DFT results

## Si(100)-(2×1):Cl with one Cl on each dimer atom, etch step (*Si)2GeCl2 + Cl2(g) → (*Si)GeCl3 + *SiCl (Cl2 breaking the Ge-Si back bond; once the site has reacted with 1 Cl2; Ge in place of the reacting Si atom), 1.18 nm² cell
transition-state theory on rev-vdW-DF2//r2SCAN+rVV10 results
remark: r2SCAN+rVV10 missed its lab check on barriers; a lower path may exist; includes the strain of a crowded layer
log10(rate/s⁻¹) per free site, from the gas at 1 Torr and 25 °C: -3.9
log10(rate/s⁻¹) per free site, from the gas at 1 Torr and 250 °C: -1.3
log10(rate/s⁻¹) per free site, from the gas at 1 Torr and 600 °C: 0.2
log10 of the rate coefficient in s⁻¹ for crossing the activation barrier from the adsorbed state, 25 °C: 3.2
log10 of the rate coefficient in s⁻¹ for crossing the activation barrier from the adsorbed state, 250 °C: 6.7